Within MACE-MPA-0 (machine-learned potential), the neutral V_Cl defect (12-fold site) in orthorhombic BaCl2 (Pnma, orthorhombic) (24-site supercell, μ_Cl at the Cl-rich limit) is found to have a defect formation energy of 3.78 eV.

The neutral V_O defect (site 2 of 2) in O8 Si2 Ta1 Y1 (I-4, tetragonal) (24-atom cell, chemical potentials of the pure elements) was studied in SevenNet-l3i5 (machine-learned potential), where its defect formation energy equals 5.45 eV.

Within PET-MAD-S 1.6 (machine-learned potential), the neutral Al_Zr defect in C14 ZrAl2 (P63/mmc, hexagonal) (36-site supercell, μ_Al at the Al-rich limit) is found to have a defect formation energy of 0.17 eV.

The neutral V_Cr defect in Cr2 Mn1 S4 (Fd-3m, cubic) (28-atom cell, chemical potentials of the pure elements) was studied in PBEsol, where its defect formation energy equals 3.24 eV.

Within PET-OMat-S (machine-learned potential), the neutral V_Ir defect (site 3 of 4) in Ir7 Pt1 (Cmmm, orthorhombic) (32-site supercell, μ_Ir at the Ir-rich limit) is found to have a defect formation energy of 1.60 eV.

The neutral N_i defect in C15 Laves phase TaV2 (24-site supercell, μ_Ta at the Ta-rich limit) was studied in PET-OMat-S (machine-learned potential), where its defect formation energy equals -1.13 eV.

The neutral In_Pt defect in In1 La1 Pt4 (F-43m, cubic) (24-atom cell, chemical potentials of the pure elements) was studied in PBEsol, where its defect formation energy equals 0.82 eV.

Within PBE, a neutral As-on-Ga antisite (site 2 of 5) in Ga5Al3As8 (P3m1) (48-atom cell, from the pure elements) is found to have a defect formation energy of 1.84 eV.